At the DFT (r2SCAN) level, a Ga atom (bonded to 4 O; 2.40 Å from the defect) at interstitial H (charge -1; as a hydroxyl; nearest metals Zn at 2.4 Å, Ga at 2.4 Å, Ga at 2.4 Å, Ga at 2.5 Å and Ga at 2.7 Å) in amorphous phase of In-Ga-Zn-O with 1:4:1 cation stoichiometry (remark: not checked against measurements; a learned potential made the glass; metals trap two of the electrons, and in HSE06 such forms are almost never as stable as charge +1; includes a lasting rearrangement of the glass; without the cell's charged background, about 0.2 eV higher per unit of positive charge; with the core hole its sign may differ) shows a Ga 1s binding energy shift in the initial-state approximation, relative to the Ga mean in the pristine film of 0.16 eV and a change in the atom's initial-state Ga 1s binding energy on introducing the defect of 0.10 eV.
At the DFT (r2SCAN) level, a Ga atom (bonded to 5 O; 3.41 Å from the defect) at an O vacancy (charge +2; the missing O was bonded to 1 In and 2 Ga; nearest metals In at 1.9 Å, Ga at 2.2 Å, Ga at 2.7 Å, Ga at 3.4 Å and Ga at 3.5 Å) in amorphous phase of In-Ga-Zn-O with 3:2:1 cation stoichiometry (remark: not checked against measurements; a learned potential made the glass; includes a lasting rearrangement of the glass; without the cell's charged background, about 0.2 eV higher per unit of positive charge; with the core hole its sign may differ) shows a Ga 1s binding energy shift in the initial-state approximation, relative to the Ga mean in the pristine film of -0.04 eV and a change in the atom's initial-state Ga 1s binding energy on introducing the defect of 0.07 eV.
At the DFT (r2SCAN) level, a Ga atom (bonded to 5 O; 2.94 Å from the defect) at interstitial H (charge -1; as a hydroxyl; nearest metals Zn at 2.4 Å, Zn at 2.4 Å, Zn at 2.4 Å, Zn at 2.7 Å and Ga at 2.9 Å) in a-GaZnO (Ga:Zn = 1:2) (remark: not checked against measurements; a learned potential made the glass; it may ionize in a larger cell; metals trap two of the electrons, and in HSE06 such forms are almost never as stable as charge +1; includes a lasting rearrangement of the glass; without the cell's charged background, about 0.2 eV higher per unit of positive charge; with the core hole its sign may differ) shows a Ga 1s binding energy shift in the initial-state approximation, relative to the Ga mean in the pristine film of -0.04 eV and a change in the atom's initial-state Ga 1s binding energy on introducing the defect of 0.13 eV.
According to DFT (r2SCAN), a Ga atom (bonded to 4 O; 3.60 Å from the defect) at an O vacancy holding one H (charge +1; as H on metal; the missing O was bonded to 1 In and 2 Ga; nearest metals Ga at 1.7 Å, In at 2.0 Å, Ga at 2.6 Å, Ga at 3.3 Å and In at 3.4 Å) in a-InGaO (In:Ga = 1:2) (remark: not checked against measurements; a learned potential made the glass; without the cell's charged background, about 0.2 eV higher per unit of positive charge; with the core hole its sign may differ) has a Ga 1s binding energy shift in the initial-state approximation, relative to the Ga mean in the pristine film of 0.45 eV and a change in the atom's initial-state Ga 1s binding energy on introducing the defect of 0.06 eV.
According to DFT (r2SCAN), a Ga atom (with a share of the trapped electrons; neighbours O at 1.88, 2.01, 2.04 and 2.34 Å; nearest metal Ga at 2.64 Å; 1.67 Å from the defect) at an O vacancy (charge 0; the missing O was bonded to 3 Ga; nearest metals Ga at 1.7 Å, Ga at 1.7 Å, Ga at 2.1 Å, Ga at 3.1 Å and Ga at 3.2 Å) in non-crystalline Ga2O3 (remark: not checked against measurements; a learned potential made the glass; with the core hole its sign may differ) has a Ga 1s binding energy shift in the initial-state approximation, relative to the Ga mean in the pristine film of -0.19 eV and a change in the atom's initial-state Ga 1s binding energy on introducing the defect of -0.02 eV.
At the DFT (r2SCAN) level, a Ga atom (bonded to 4 O; 3.75 Å from the defect) at an O vacancy holding one H (charge +1; as H on metal; the missing O was bonded to 1 In and 2 Ga; nearest metals In at 1.6 Å, Ga at 1.9 Å, Ga at 3.2 Å, In at 3.2 Å and Ga at 3.3 Å) in a-InGaO (In:Ga = 2:1) (remark: not checked against measurements; a learned potential made the glass; includes a lasting rearrangement of the glass; without the cell's charged background, about 0.2 eV higher per unit of positive charge; with the core hole its sign may differ) shows a Ga 1s binding energy shift in the initial-state approximation, relative to the Ga mean in the pristine film of -0.10 eV and a change in the atom's initial-state Ga 1s binding energy on introducing the defect of -0.36 eV.
According to DFT (r2SCAN), a Ga atom (with a share of the trapped electrons; neighbours O at 1.87, 1.91 and 1.94 Å; nearest metal Ga at 2.47 Å; 1.45 Å from the defect) at an O vacancy (charge 0; the missing O was bonded to 3 Ga; nearest metals Ga at 1.4 Å, Ga at 1.7 Å, Ga at 2.1 Å, Ga at 3.1 Å and Ga at 3.6 Å) in a-InGaO (In:Ga = 1:5) (remark: not checked against measurements; a learned potential made the glass; with the core hole its sign may differ) has a Ga 1s binding energy shift in the initial-state approximation, relative to the Ga mean in the pristine film of 0.41 eV and a change in the atom's initial-state Ga 1s binding energy on introducing the defect of 0.28 eV.
According to DFT (r2SCAN), a Ga atom (with a share of the trapped electrons; neighbours O at 1.85, 1.85 and 1.94 Å; nearest metal Ga at 2.46 Å; 1.43 Å from the defect) at an O vacancy with one H 2.2 Å away (charge -1; as H on metal; the missing O was bonded to 2 Ga and 2 Zn; the metals nearest to the vacant site are Ga at 1.4 Å, Ga at 1.6 Å, Zn at 2.1 Å, Zn at 2.6 Å and Zn at 2.7 Å) in a-GaZnO (Ga:Zn = 1:1) (remark: not checked against measurements; a learned potential made the glass; metals trap two of the electrons; without the cell's charged background, about 0.2 eV higher per unit of positive charge; with the core hole its sign may differ) has a Ga 1s binding energy shift in the initial-state approximation, relative to the Ga mean in the pristine film of -0.07 eV and a change in the atom's initial-state Ga 1s binding energy on introducing the defect of -0.14 eV.
According to DFT (r2SCAN), a Ga atom (with a share of the trapped electrons; neighbours O at 1.91, 1.91 and 1.98 Å; nearest metal In at 2.68 Å; 2.96 Å from the defect) at interstitial H (charge -1; as a hydroxyl; nearest metals Ga at 2.4 Å, Zn at 2.4 Å, In at 2.7 Å, Ga at 3.0 Å and Ga at 3.0 Å) in amorphous phase of In-Ga-Zn-O with 1:3:2 cation stoichiometry (remark: not checked against measurements; a learned potential made the glass; metals trap two of the electrons, and in HSE06 such forms are almost never as stable as charge +1; without the cell's charged background, about 0.2 eV higher per unit of positive charge; with the core hole its sign may differ) has a Ga 1s binding energy shift in the initial-state approximation, relative to the Ga mean in the pristine film of -0.16 eV and a change in the atom's initial-state Ga 1s binding energy on introducing the defect of -0.27 eV.
According to DFT (r2SCAN), a Ga atom (bonded to 4 O; 3.21 Å from the defect) at an O vacancy (charge +2; the missing O was bonded to 1 In and 2 Ga; nearest metals Ga at 2.0 Å, In at 2.6 Å, Zn at 2.8 Å, Ga at 2.8 Å and Ga at 3.2 Å) in low-density amorphous InGaZnO4 (5.24 g/cm³) (remark: not checked against measurements; a learned potential made the glass; includes a lasting rearrangement of the glass; without the cell's charged background, about 0.2 eV higher per unit of positive charge; with the core hole its sign may differ) has a Ga 1s binding energy shift in the initial-state approximation, relative to the Ga mean in the pristine film of -0.05 eV and a change in the atom's initial-state Ga 1s binding energy on introducing the defect of -0.08 eV.
At the DFT (r2SCAN) level, a Ga atom (bonded to 4 O; to 5 O without the defect; 2.20 Å from the defect) at an O vacancy (charge +2; the missing O was bonded to 2 In and 2 Ga; nearest metals Ga at 2.2 Å, In at 2.4 Å, In at 2.5 Å, Ga at 3.0 Å and Ga at 3.3 Å) in amorphous phase of In-Ga-Zn-O with 2:3:1 cation stoichiometry (remark: not checked against measurements; a learned potential made the glass; without the cell's charged background, about 0.2 eV higher per unit of positive charge; with the core hole its sign may differ) shows a Ga 1s binding energy shift in the initial-state approximation, relative to the Ga mean in the pristine film of 0.29 eV and a change in the atom's initial-state Ga 1s binding energy on introducing the defect of 0.07 eV.
At the DFT (r2SCAN) level, a Ga atom (with a share of the trapped electrons; neighbours O at 1.89, 1.90, 1.95 and 2.10 Å; nearest metal Ga at 2.38 Å; 1.45 Å from the defect) at an O vacancy with one H 3.9 Å away (charge -1; as H on metal; the missing O was bonded to 2 Ga and 2 Zn; the metals nearest to the vacant site are Ga at 1.4 Å, Ga at 1.7 Å, Ga at 2.1 Å, Ga at 3.0 Å and Ga at 3.6 Å) in amorphous Ga-Zn oxide (Ga:Zn = 5:1) (remark: not checked against measurements; a learned potential made the glass; metals trap two of the electrons; without the cell's charged background, about 0.2 eV higher per unit of positive charge; with the core hole its sign may differ) shows a Ga 1s binding energy shift in the initial-state approximation, relative to the Ga mean in the pristine film of -0.43 eV and a change in the atom's initial-state Ga 1s binding energy on introducing the defect of -0.41 eV.
According to DFT (r2SCAN), a Ga atom (bonded to 4 O; 3.06 Å from the defect) at an O vacancy (charge 0; the missing O was bonded to 2 Ga and 1 Zn; nearest metals Ga at 1.6 Å, Ga at 1.9 Å, Zn at 2.6 Å, Ga at 3.0 Å and Ga at 3.1 Å) in amorphous phase of In-Ga-Zn-O with 1:2:1 cation stoichiometry (remark: not checked against measurements; a learned potential made the glass; with the core hole its sign may differ) has a Ga 1s binding energy shift in the initial-state approximation, relative to the Ga mean in the pristine film of 0.02 eV and a change in the atom's initial-state Ga 1s binding energy on introducing the defect of 0.21 eV.
According to DFT (r2SCAN), a Ga atom (bonded to 4 O; 3.41 Å from the defect) at an O vacancy holding one H (charge +1; as H on metal; the missing O was bonded to 3 In and 1 Ga; nearest metals Ga at 1.8 Å, In at 2.2 Å, In at 2.3 Å, In at 2.8 Å and Ga at 3.4 Å) in a-InGaO (In:Ga = 3:1) (remark: not checked against measurements; a learned potential made the glass; without the cell's charged background, about 0.2 eV higher per unit of positive charge; with the core hole its sign may differ) has a Ga 1s binding energy shift in the initial-state approximation, relative to the Ga mean in the pristine film of 0.09 eV and a change in the atom's initial-state Ga 1s binding energy on introducing the defect of 0.22 eV.
According to DFT (r2SCAN), a Ga atom (bonded to 4 O; 3.25 Å from the defect) (the higher in shift of 2 such) at an O vacancy holding two H (charge 0; as two H on metals; the missing O was bonded to 2 Ga and 1 Zn; nearest metals Ga at 2.0 Å, Zn at 2.0 Å, Ga at 2.3 Å, Ga at 3.2 Å and Ga at 3.2 Å) in amorphous Ga-Zn oxide (Ga:Zn = 2:1) (remark: not checked against measurements; a learned potential made the glass; with the core hole its sign may differ) has a Ga 1s binding energy shift in the initial-state approximation, relative to the Ga mean in the pristine film of -0.01 eV and a change in the atom's initial-state Ga 1s binding energy on introducing the defect of 0.10 eV.
At the DFT (r2SCAN) level, a Ga atom (bonded to 5 O; to 4 O without the defect; 3.36 Å from the defect) at interstitial H (charge -1; as H on metal; nearest metals Ga at 1.7 Å, In at 1.8 Å, Zn at 3.0 Å, In at 3.0 Å and Zn at 3.1 Å) in amorphous phase of In-Ga-Zn-O with 2:1:2 cation stoichiometry (remark: not checked against measurements; a learned potential made the glass; usually not the lowest form at this charge; includes a lasting rearrangement of the glass; without the cell's charged background, about 0.2 eV higher per unit of positive charge; with the core hole its sign may differ) shows a Ga 1s binding energy shift in the initial-state approximation, relative to the Ga mean in the pristine film of -0.01 eV and a change in the atom's initial-state Ga 1s binding energy on introducing the defect of -0.47 eV.
At the DFT (r2SCAN) level, a Ga atom (bonded to 5 O; 2.58 Å from the defect) at two interstitial H from a split H2 (charge 0; as one H on metal and a hydroxyl; the metals nearest to either H are In at 1.7 Å, Zn at 2.5 Å, Ga at 2.6 Å, In at 2.6 Å and Ga at 3.0 Å) in amorphous phase of In-Ga-Zn-O with 2:1:1 cation stoichiometry (remark: not checked against measurements; a learned potential made the glass; the structure isn't a minimum in HSE06; with the core hole its sign may differ) shows a Ga 1s binding energy shift in the initial-state approximation, relative to the Ga mean in the pristine film of -0.19 eV and a change in the atom's initial-state Ga 1s binding energy on introducing the defect of -0.16 eV.
According to DFT (r2SCAN), a Ga atom (bonded to 4 O; 3.29 Å from the defect) at interstitial H (charge -1; as a hydroxyl; nearest metals Zn at 2.4 Å, Ga at 2.4 Å, Zn at 2.4 Å, Zn at 2.7 Å and Ga at 3.1 Å) in amorphous phase of In-Ga-Zn-O with 2:1:3 cation stoichiometry (remark: not checked against measurements; a learned potential made the glass; it may ionize in a larger cell; metals trap two of the electrons, and in HSE06 such forms are almost never as stable as charge +1; without the cell's charged background, about 0.2 eV higher per unit of positive charge; with the core hole its sign may differ) has a Ga 1s binding energy shift in the initial-state approximation, relative to the Ga mean in the pristine film of -0.22 eV and a change in the atom's initial-state Ga 1s binding energy on introducing the defect of -0.02 eV.
According to DFT (r2SCAN), a Ga atom (bonded to 4 O; 3.96 Å from the defect) at interstitial H (charge -1; as a hydroxyl; nearest metals Zn at 2.5 Å, Zn at 2.5 Å, Zn at 3.3 Å, Zn at 3.4 Å and Zn at 3.6 Å) in a-GaZnO (Ga:Zn = 1:5) (remark: not checked against measurements; a learned potential made the glass; it may ionize in a larger cell; metals trap two of the electrons, and in HSE06 such forms are almost never as stable as charge +1; without the cell's charged background, about 0.2 eV higher per unit of positive charge; with the core hole its sign may differ) has a Ga 1s binding energy shift in the initial-state approximation, relative to the Ga mean in the pristine film of 0.02 eV and a change in the atom's initial-state Ga 1s binding energy on introducing the defect of 0.00 eV.
At the DFT (r2SCAN) level, a Ga atom (neighbours O at 1.85, 1.85, 2.03 and 2.13 Å; H at 1.64 Å; nearest metal In at 3.03 Å; 1.64 Å from the defect) at an O vacancy holding one H (charge +1; as H on metal; the missing O was bonded to 3 In and 1 Ga; nearest metals Ga at 1.8 Å, In at 2.2 Å, In at 2.5 Å, In at 2.8 Å and In at 3.6 Å) in amorphous phase of In-Ga-Zn-O with 10:1:1 cation stoichiometry (remark: not checked against measurements; a learned potential made the glass; the structure isn't a minimum in HSE06; without the cell's charged background, about 0.2 eV higher per unit of positive charge; with the core hole its sign may differ) shows a Ga 1s binding energy shift in the initial-state approximation, relative to the Ga mean in the pristine film of 0.31 eV and a change in the atom's initial-state Ga 1s binding energy on introducing the defect of 0.28 eV.
At the DFT (r2SCAN) level, a Ga atom (bonded to 5 O; 3.67 Å from the defect) at interstitial H (charge -1; as H on metal; nearest metals In at 1.8 Å, In at 2.3 Å, In at 2.7 Å, In at 3.0 Å and Ga at 3.2 Å) in amorphous In-Ga-Zn oxide (In:Ga:Zn = 3:1:1) (remark: not checked against measurements; a learned potential made the glass; usually not the lowest form at this charge; without the cell's charged background, about 0.2 eV higher per unit of positive charge; with the core hole its sign may differ) shows a Ga 1s binding energy shift in the initial-state approximation, relative to the Ga mean in the pristine film of -0.21 eV and a change in the atom's initial-state Ga 1s binding energy on introducing the defect of 0.01 eV.